First-principles data

When an In atom (bonded to 5 O; to 6 O without the defect; 2.39 Å from the defect) at an O vacancy (charge 0; the missing O was bonded to 3 In; nearest metals In at 1.7 Å, In at 2.1 Å, In at 2.4 Å, Ga at 2.9 Å and Ga at 3.5 Å) in melt-quenched amorphous InGaZnO4 (quench rate 3 K/ps) is calculated with HSE06 on r²SCAN geometries (remark: such values missed their lab check, which had only other elements; a learned potential made the glass), the ¹¹⁵In quadrupolar coupling constant C_Q is 408 MHz. We ran HSE06 on r²SCAN geometries on an In atom (bonded to 5 O and 1 H; to 6 O without the defect; 2.09 Å from the defect) at an O vacancy holding one H (charge -1; as H on metal; the missing O was bonded to 1 In and 2 Ga; nearest metals In at 1.5 Å, Ga at 1.7 Å, Ga at 2.7 Å, Ga at 3.5 Å and In at 3.7 Å) in non-crystalline In-Ga oxide of metal composition In:Ga = 1:1 (remark: such values missed their lab check, which had only other elements; a learned potential made the glass; metals trap two of the electrons, and in HSE06 such forms are almost never as stable as charge +1) and found that its ¹¹⁵In quadrupolar coupling constant C_Q is 227 MHz. When an In atom (bonded to 6 O at 2.11 to 2.33 Å) in amorphous In-Ga-Zn oxide (In:Ga:Zn = 3:1:1) (defect-free, quenched sample 4) is calculated with DFT-r2SCAN (remark: such values missed their lab check, which had only other elements; a learned potential made the glass), the ¹¹⁵In quadrupolar coupling constant C_Q is -183 MHz and the quadrupole asymmetry parameter η is 0.24. We ran HSE06 on r²SCAN geometries on an In atom (bonded to 5 O; 2.81 Å from the defect) at interstitial H (charge +1; as a hydroxyl; nearest metals In at 2.6 Å, In at 2.8 Å, In at 2.9 Å, In at 3.0 Å and Ga at 3.1 Å) in amorphous indium gallium zinc oxide with an atomic ratio of In:Ga:Zn = 2:2:1 (remark: such values missed their lab check, which had only other elements; a learned potential made the glass) and found that its ¹¹⁵In quadrupolar coupling constant C_Q is 169 MHz. When an In atom (bonded to 6 O; 3.87 Å from the defect) at an O vacancy holding two H (charge +2; as one H on metal and a hydroxyl; the missing O was bonded to 1 Ga and 3 Zn; nearest metals Ga at 1.7 Å, Zn at 2.1 Å, Zn at 2.2 Å, Zn at 2.7 Å and Ga at 3.0 Å) in amorphous indium gallium zinc oxide with an atomic ratio of In:Ga:Zn = 1:3:2 is calculated with DFT-r2SCAN (remark: such values missed their lab check, which had only other elements; a learned potential made the glass; includes a lasting rearrangement of the glass), the ¹¹⁵In quadrupolar coupling constant C_Q is 267 MHz and the quadrupole asymmetry parameter η is 0.65. When an In atom (bonded to 6 O; 3.79 Å from the defect) at an O vacancy holding two H (charge 0; as two H on metals; the missing O was bonded to 4 In; nearest metals In at 2.0 Å, In at 2.2 Å, In at 2.3 Å, In at 2.6 Å and In at 3.7 Å) in amorphous In2O3 is calculated with LAK on r²SCAN geometries (remark: such values missed their lab check, which had only other elements; a learned potential made the glass), the ¹¹⁵In quadrupolar coupling constant C_Q is 180 MHz. When an In atom (bonded to 6 O at 2.06 to 2.54 Å) in amorphous In-Ga oxide (In:Ga = 1:5) (defect-free, quenched sample 1) is calculated with LAK on r²SCAN geometries (remark: such values missed their lab check, which had only other elements; a learned potential made the glass), the ¹¹⁵In quadrupolar coupling constant C_Q is -252 MHz. We ran r²SCAN with semicore states on an In atom (bonded to 5 O at 2.06 to 2.27 Å) in amorphous indium gallium zinc oxide with an atomic ratio of In:Ga:Zn = 5:1:3 (defect-free, quenched sample 2) (remark: such values missed their lab check, which had only other elements; a learned potential made the glass) and found that its ¹¹⁵In quadrupolar coupling constant C_Q is 234 MHz. We ran DFT-r2SCAN on an In atom (neighbours O at 2.06, 2.06, 2.12, 2.19 and 2.22 Å; nearest metal Zn at 3.00 Å; 2.7 Å from the defect) at interstitial H (charge +1; as a hydroxyl; nearest metals In at 2.6 Å, In at 2.7 Å, Zn at 2.9 Å, In at 3.2 Å and In at 3.3 Å) in amorphous In-Ga-Zn oxide (In:Ga:Zn = 4:2:3) (remark: such values missed their lab check, which had only other elements; a learned potential made the glass) and found that its ¹¹⁵In quadrupolar coupling constant C_Q is 117 MHz and its quadrupole asymmetry parameter η is 0.44. When an In atom (bonded to 6 O; 3.42 Å from the defect) at interstitial H (charge -1; as H on metal; nearest metals Zn at 1.7 Å, Zn at 1.8 Å, In at 2.6 Å, In at 2.9 Å and Ga at 3.0 Å) in amorphous indium gallium zinc oxide with an atomic ratio of In:Ga:Zn = 5:1:6 is calculated with LAK on r²SCAN geometries (remark: such values missed their lab check, which had only other elements; a learned potential made the glass; usually not the lowest form at this charge), the ¹¹⁵In quadrupolar coupling constant C_Q is 288 MHz. We ran HSE06 on r²SCAN geometries on an In atom (bonded to 6 O; 2.29 Å from the defect) at an O vacancy holding one H (charge -1; as H on metal; the missing O was bonded to 2 In and 2 Ga; nearest metals In at 2.0 Å, In at 2.3 Å, Ga at 2.3 Å, Ga at 2.3 Å and In at 2.9 Å) in amorphous indium gallium zinc oxide with an atomic ratio of In:Ga:Zn = 3:2:1 (remark: such values missed their lab check, which had only other elements; a learned potential made the glass; it may ionize in a larger cell; metals trap two of the electrons, and in HSE06 such forms are almost never as stable as charge +1) and found that its ¹¹⁵In quadrupolar coupling constant C_Q is 157 MHz. When an In atom (bonded to 5 O; to 6 O without the defect; 2.39 Å from the defect) at an O vacancy holding one H (charge +1; as H on metal; the missing O was bonded to 3 In and 1 Zn; nearest metals Zn at 1.8 Å, In at 2.2 Å, In at 2.4 Å, In at 2.6 Å and In at 3.2 Å) in amorphous indium gallium zinc oxide with an atomic ratio of In:Ga:Zn = 2:1:2 is calculated with DFT-r2SCAN (remark: such values missed their lab check, which had only other elements; a learned potential made the glass), the ¹¹⁵In quadrupolar coupling constant C_Q is 285 MHz and the quadrupole asymmetry parameter η is 0.49. We ran LAK on r²SCAN geometries on an In atom (bonded to 6 O; 3.46 Å from the defect) at interstitial H (charge -1; as a hydroxyl; nearest metals Zn at 2.4 Å, Ga at 2.9 Å, In at 2.9 Å, In at 2.9 Å and In at 3.0 Å) in amorphous indium gallium zinc oxide with an atomic ratio of In:Ga:Zn = 2:1:1 (remark: such values missed their lab check, which had only other elements; a learned potential made the glass; it may ionize in a larger cell; metals trap two of the electrons, and in HSE06 such forms are almost never as stable as charge +1) and found that its ¹¹⁵In quadrupolar coupling constant C_Q is 108 MHz. When an In atom (bonded to 4 O and 1 H; to 5 O without the defect; 2.16 Å from the defect) at an O vacancy holding two H (charge +2; as one H on metal and a hydroxyl; the missing O was bonded to 4 In; nearest metals In at 2.1 Å, In at 2.2 Å, In at 2.3 Å, In at 2.7 Å and In at 3.6 Å) in amorphous indium gallium zinc oxide with an atomic ratio of In:Ga:Zn = 4:1:1 is calculated with HSE06 on r²SCAN geometries (remark: such values missed their lab check, which had only other elements; a learned potential made the glass; includes a lasting rearrangement of the glass), the ¹¹⁵In quadrupolar coupling constant C_Q is 275 MHz. When an In atom (bonded to 6 O; 2.66 Å from the defect) at interstitial H (charge +1; as a hydroxyl; nearest metals Zn at 2.3 Å, Zn at 2.3 Å, Zn at 2.5 Å, In at 2.6 Å and In at 2.7 Å) in amorphous indium gallium zinc oxide with an atomic ratio of In:Ga:Zn = 3:1:2 is calculated with HSE06 on r²SCAN geometries (remark: such values missed their lab check, which had only other elements; a learned potential made the glass), the ¹¹⁵In quadrupolar coupling constant C_Q is -123 MHz. We ran LAK on r²SCAN geometries on an In atom (bonded to 5 O; to 6 O without the defect; 2.24 Å from the defect) at an O vacancy holding one H (charge -1; as H on metal; the missing O was bonded to 3 In; nearest metals Ga at 1.6 Å, In at 2.1 Å, In at 2.1 Å, In at 2.2 Å and In at 3.9 Å) in amorphous In-Ga-Zn oxide (In:Ga:Zn = 10:1:1) (remark: such values missed their lab check, which had only other elements; a learned potential made the glass; it may ionize in a larger cell; metals trap two of the electrons, and in HSE06 such forms are almost never as stable as charge +1) and found that its ¹¹⁵In quadrupolar coupling constant C_Q is -253 MHz. We ran DFT-r2SCAN on an In atom (bonded to 5 O; 3.50 Å from the defect) (the lower in coupling of 2 such) at interstitial H (charge -1; as H on metal; nearest metals Zn at 1.6 Å, Zn at 1.7 Å, In at 3.0 Å, Zn at 3.3 Å and In at 3.4 Å) in amorphous In-Zn oxide (In:Zn = 2:1) (remark: such values missed their lab check, which had only other elements; a learned potential made the glass; usually not the lowest form at this charge) and found that its ¹¹⁵In quadrupolar coupling constant C_Q is 271 MHz and its quadrupole asymmetry parameter η is 0.83. We ran DFT-r2SCAN on an In atom (bonded to 6 O; 3.94 Å from the defect) at interstitial H (charge -1; as H on metal; nearest metals In at 1.8 Å, In at 2.0 Å, In at 2.9 Å, In at 2.9 Å and In at 3.0 Å) in amorphous In-Zn oxide (In:Zn = 1:1) (remark: such values missed their lab check, which had only other elements; a learned potential made the glass; usually not the lowest form at this charge) and found that its ¹¹⁵In quadrupolar coupling constant C_Q is -168 MHz and its quadrupole asymmetry parameter η is 0.62. When an In atom (bonded to 6 O; 3.77 Å from the defect) at an O vacancy (charge 0; the missing O was bonded to 4 In; nearest metals In at 2.0 Å, In at 2.1 Å, In at 2.3 Å, In at 2.4 Å and In at 3.5 Å) in non-crystalline In-Zn oxide of metal composition In:Zn = 5:1 is calculated with LAK on r²SCAN geometries (remark: such values missed their lab check, which had only other elements; a learned potential made the glass; it may ionize in a larger cell), the ¹¹⁵In quadrupolar coupling constant C_Q is -109 MHz.